Computed values

r2SCAN meta-GGA gives Li₆SnGe₂O₉ in C2 a net magnetic moment μ of 0.00 Bohr magnetons per atom.